First-principles data

SrYSi4 in I-4m2
functional: r2SCAN+SOC
near-Fermi-level density of states (DOS, window half-width ≈ 0.2 eV): 0.300 states/eV per atom

BaSrHf3S8 in Cm
functional: HSE06
remark: doubtful: it includes the strain energy of another functional's geometry
ΔE_mix vs. C2/m Sr2Hf3S8 and C2/m Ba2Hf3S8: 3.083 meV/atom

NiCu3Al4 in P4/mmm
functional: HSE06
lowest zone-centre optic mode frequency (negative when imaginary): 93.62 cm⁻¹

cubic double perovskite strontium aluminum tantalate
functional: HSEsol
calculated direct band gap: 5.112 eV

ScZn2BiO6 in R3
functional: r2SCAN+D3(BJ)-ATM
calculated bandgap energy: 1.81 eV

Hf2Co in I4/mcm
functional: PBEsol+DMFT
long-time d-shell moment in the paramagnet (maximum over sites): 0.137 μ_B
maximum instantaneous local moment of a d shell: 1.433 μ_B
quasiparticle mass renormalisation: 1.119

KZn4P2As in P4/mmm
functional: HSE06
formation energy: -0.37 eV per atom

FeCu2Ga4 in I4/mmm, -3% biaxial (100) strain at constant perpendicular cell length
functional: r2SCAN
calculated bandgap energy: 0.00 eV

K2AcSbSe4 in P2/m
functional: BLYP
hole effective mass (harmonic mean over directions): 1.009 m_0

SnGeSi2O8 in P2/m
functional: r2SCAN
lowest zone-centre optic mode frequency (negative when imaginary): 157.9 cm⁻¹
isotropic average of the lattice thermal conductivity tensor at 300 K: 32.80 W m-1 K-1
orientation-averaged phonon thermal conductivity at 300 K for isotopically pure material: 34.10 W m-1 K-1

KNaLi2Te2 in P4mm
functional: r2SCAN
atomic volume: 27.7 Å^3/atom

K3Ag3Bi2 in R-3m
functional: r2SCAN
formation energy: -0.34 eV per atom

AuAlS2 in R-3m
functional: PBEsol
compression modulus: 86 GPa

Cs2K2OCl2 in I4/mmm
functional: r2SCAN
remark: doubtful
hole effective mass (harmonic mean over directions): 1.716 m_0

SrOs2O6 in P-31m, +1.5% biaxial strain in the (0001) plane
functional: r2SCANh
atomic volume: 13.9 Å^3/atom

K2CdSiTe4 in I-42m, applied [110]–[001] shear of +2.4%
functional: PBEsol
remark: doubtful
mean electronic dielectric constant ε_∞: 7.363
isotropically averaged refractive index n(λ → ∞): 2.713